Simulation summary

## MnFeC2O6 (R-3), 1 + 1 superlattice
HSE results
remark: not the ground state
largest local magnetic moment (spin contribution): 4.617 μB